Calculated properties

Crystal; Space group; System; Theory; Remark; Result
Sc3AsS2; P-3m1; (10-10) surface, 9.6 Å thick; PET-MAD-S 1.6 (machine-learned potential); -; surface energy σ 1.4 J/m²
La2Pt4CuSi3; C222; As substituting for Si (5-fold site), 1 in 9; PBEsol; -; substitution energy 0.5 eV
CaY2Au2CuIn3; Amm2; (110) surface, 5.4 Å thick; r2SCAN; -; "average nearest-neighbor distance ⟨dNN⟩ 2.816 angstrom; distance between the top and bottom atomic planes of the slab 4.513 angstrom; closest atom–atom distance 2.619 angstrom"
ordered PtS0.5Se0.5; P-4m2; chlorine replacing sulfur, 1 in every 8 substituted; r2SCAN; -; substitution energy 1.4 eV
Li4ZnN2; R-3m; (11-20) surface, 9.0 Å thick; LDA; -; ionization potential (IP) 4.2 eV
ordered LaIr2As0.5P1.5; P-4m2; -; HSE12s; -; electronic density of states near the Fermi level (within about 0.4 eV) 0.295 states/eV per atom
Mg2Pb4S3Se3; P1; Cl substituting for S (site 2 of 3), 1 in 6; GAM; doubtful: it includes the strain energy of another functional's geometry; substitution energy -0.3 eV
Mn2CoAl3; P4/mmm; neutral Co vacancy, 24-atom cell; PBEsol+DMFT; -; "largest long-lived d-shell local moment in the paramagnetic state 2.596 Bohr magnetons; maximum equal-time d-shell moment 2.989 Bohr magnetons"
Ca3Ag2Zn; P4/mmm; (110) surface, 7.7 Å thick; HSE06; -; computed electronic band gap 0.0 eV
Sr2PbSnO6; P21/c; -; PBEsol; without LO-TO splitting; highest-frequency Γ mode without LO–TO splitting 639 cm⁻¹
ordered Cs0.5Rb0.5HCl2; I422; -; SG4; -; me* 0.43 m0
LiPoSeS; F222; -; TM; -; electronic density of states near the Fermi level (within about 0.4 eV) 0.223 states/eV per atom